{"compound": "Zr2P2ClBr", "system": "2D form", "method": "PET-MAD-S 1.6 (machine-learned potential)", "E_form [eV/atom]": -1.30}
{"compound": "copper zinc oxide (CuZnO2)", "space_group": "P3m1, no. 156", "method": "PBEsol", "E_form [eV/atom]": -0.94}
{"compound": "Pd-Co-Ni compound PdCo2Ni", "space_group": "Pmm2, no. 25", "method": "vdW-DF-C09", "E_form [eV/atom]": 0.08}
{"compound": "La-Al compound La3Al", "space_group": "Pm-3m, no. 221", "method": "r²SCAN+D3(BJ)", "E_form [eV/atom]": -0.22}